PdPt4Ga12 (P-3m1) / DFT-r2SCAN / density 9.51 g cm⁻³ / energy above the lowest-energy combination of other phases 50 meV/atom / cohesive energy per atom 4.05 eV/atom / density of states at the Fermi energy 0.39 per eV per atom
Y4N3Br (R-3m) / r²SCAN+rVV10 / density 5.83 g cm⁻³ / cohesive energy per atom 5.96 eV/atom / density of states at the Fermi energy 0.412 per eV per atom
Ag2AlBSe4 (I-4) / DFT-r2SCAN / density 5.42 g cm⁻³ / energy above the lowest-energy combination of other phases 38 meV/atom / cohesive energy per atom 3.63 eV/atom
NaPd4Sn4 (I4/m) / DFT-r2SCAN / density 7.37 g cm⁻³ / energy above the lowest-energy combination of other phases 125 meV/atom / cohesive energy per atom 3.75 eV/atom / density of states at the Fermi energy 0.36 per eV per atom
NiPd2Ga2Al (P212121), without spin polarization / DFT-r2SCAN / density 8.77 g cm⁻³ / cohesive energy per atom 4.32 eV/atom / density of states at the Fermi energy 0.291 per eV per atom
RaBeSiS4 (I-4) / DFT-r2SCAN / density 3.96 g cm⁻³ / energy above the lowest-energy combination of other phases 8 meV/atom / cohesive energy per atom 4.53 eV/atom
ScHf2B2N2 (R-3m) / optB86b-vdW / density 9.95 g cm⁻³ / energy above the lowest-energy combination of other phases 27 meV/atom / density of states at the Fermi energy 0.14 per eV per atom
ordered In0.25Ga0.75N (I-42m) / DFT-r2SCAN / density 6.40 g cm⁻³ / energy above the lowest-energy combination of other phases 38 meV/atom / cohesive energy per atom 4.24 eV/atom
half-Heusler TiNiSb / r²SCAN+rVV10 / density 7.42 g cm⁻³ / energy above the lowest-energy combination of other phases 47 meV/atom / cohesive energy per atom 4.77 eV/atom / density of states at the Fermi energy 0.74 per eV per atom
Na4Li2WNiAs4 (I222) / r²SCAN+rVV10 / density 4.64 g cm⁻³ / energy above the lowest-energy combination of other phases 1 meV/atom / cohesive energy per atom 3.32 eV/atom
Sc3SiB5 (P-3m1) / r²SCAN+rVV10 / density 3.55 g cm⁻³ / energy above the lowest-energy combination of other phases 109 meV/atom / cohesive energy per atom 6.19 eV/atom / density of states at the Fermi energy 0.37 per eV per atom
Bi2CdMnO6 (R3) / r²SCAN+U / density 8.57 g cm⁻³ / energy above the lowest-energy combination of other phases 48 meV/atom
Fe3GePo2 (P63/mmc) / DFT-r2SCAN / density 8.63 g cm⁻³ / energy above the lowest-energy combination of other phases 81 meV/atom / cohesive energy per atom 3.68 eV/atom / density of states at the Fermi energy 0.43 per eV per atom
HfS (hafnium monosulfide) (P63/mmc) / DFT-r2SCAN / density 10.06 g cm⁻³ / energy above the lowest-energy combination of other phases 302 meV/atom / cohesive energy per atom 6.04 eV/atom / density of states at the Fermi energy 0.24 per eV per atom
ordered WBSe2.75S0.25 (P-3m1) / r²SCAN+rVV10 / density 7.49 g cm⁻³ / energy above the lowest-energy combination of other phases 15 meV/atom / cohesive energy per atom 5.05 eV/atom
ZrVGe (I4/mmm) / DFT-r2SCAN / density 6.94 g cm⁻³ / energy above the lowest-energy combination of other phases -87 meV/atom / cohesive energy per atom 5.50 eV/atom / density of states at the Fermi energy 0.34 per eV per atom